DFT results

With r²SCAN, we obtain for the (310) facet of Mn4 Nd1 Si2 (P4<sub>2</sub>/mnm) a vacuum work function of 4.08 eV.
Calculations on the neutral V$_{Ag}$ defect in AgNa$_2$Sb (Cmcm, no. 63) (silver-rich environment) with r²SCAN yield an energy of formation of 1.12 eV.